With transition-state theory on HSE06-D3(BJ)//r2SCAN+rVV10, we obtain for the reaction O-[C2H6ClSi]* + MoO2Cl2 → O-MoOCl2(O[C2H6ClSi])* at a full inhibitor layer of dichlorodimethylsilane (bound by SiMe2Cl2 + H* → SiC2H6Cl* + HCl; 2.8 per nm²), less one molecule per cell, on amorphous SiO2 with 4.1 OH/nm² (1.45 nm² cell, gas at 10 Pa) (remark: not checked against measurements; an unconfirmed saddle; one patch of a glass that a learned potential made; the slab has a lower form; with estimated vibrations) a log10(k/s⁻¹) from the adsorbed state at 400 °C of -3.0. Calculations on the reaction O-H* + Ru(EtCp)2 → O-Ru(EtCp)* + EtCpH (Ru(EtCp)2 = bis(ethylcyclopentadienyl)ruthenium) at a full inhibitor layer of butylphosphonic acid (bound by BuPO3H2 + OH* → PC4H10O3* + H2O; 3.3 per nm²) on amorphous HfO2 with 6.7 OH/nm² (1.19 nm² cell, gas at 10 Pa) with transition-state theory on ωB97M-V//r2SCAN+rVV10 (remark: not checked against measurements; one patch of a glass that a learned potential made; with estimated vibrations) yield a log10(k/s⁻¹) from the adsorbed state at 250 °C of -23.8. With transition-state theory on HSE06-D3(BJ)//r2SCAN+rVV10, we obtain for the reaction Ru(dmbd)(CO)2* + H2 → Ru(dmbd)(CO)(H2)* + CO (with the co-reactant's H-H bond parted) on amorphous Si3N4 with 4.3 NH2 and 4.3 NH per nm², carrying the product of Ru(dmbd)(CO)3 → Ru(dmbd)(CO)2* + CO (1.16 nm² cell, gas at 10 Pa) (remark: not checked against measurements; its edge-sharing tetrahedra may be unusually reactive; one patch of a glass that a learned potential made; the ligand could probably leave far faster unaided; the slab has a lower form; with estimated vibrations) a log10(k/s⁻¹) from the adsorbed state at 250 °C of -9.4. Calculations on the reaction CoCp(CO)2 → Co(C5H5)(CO)* + CO (CoCp(CO)2 = dicarbonyl(cyclopentadienyl)cobalt) on amorphous Al2O3 with 7.2 OH/nm² (1.11 nm² cell, gas at 10 Pa) with transition-state theory on ωB97M-V//r2SCAN+rVV10 (remark: r2SCAN+rVV10 missed its lab check on sticking probabilities; includes a surface proton's move; its electronic state is in doubt; one patch of a glass that a learned potential made; the slab has a lower form; with estimated vibrations) yield a log10(k/s⁻¹) from the adsorbed state at 250 °C of 1.9. Calculations on the reaction [S]* + SiH2(NEt2)2 → NEt2* + [S]SiH2(NEt2) (SiH2(NEt2)2 = bis(diethylamino)silane) at a full inhibitor layer of butanethiol (bound by BuSH → C4H9* + S* + ½ H2; 2.7 per nm²) on pristine W(110) (1.48 nm² cell, gas at 10 Pa) with transition-state theory on optB88-vdW//r2SCAN+rVV10 (remark: not checked against measurements; from a constrained structure, not a true saddle; with estimated vibrations) yield a log10(k/s⁻¹) from the adsorbed state at 250 °C of -16.9. With transition-state theory on optB88-vdW//r2SCAN+rVV10, we obtain for the reaction Hf(NMe2)4 → Hf(NMe2)3* + NMe2* (Hf(NMe2)4 = tetrakis(dimethylamido)hafnium) at a full inhibitor layer of CF3COOH (bound by CF3COOH → C2O2F3* + ½ H2; 6.3 per nm²), less one molecule per cell, on pristine Ru(0001) (1.57 nm² cell, gas at 10 Pa) (remark: not checked against measurements; the adsorbed precursor is ionized, so this holds only at about one per cell; the inhibitors move aside, over an unknown barrier; with estimated vibrations) a log10(k/s⁻¹) from the adsorbed state at 250 °C of -10.3.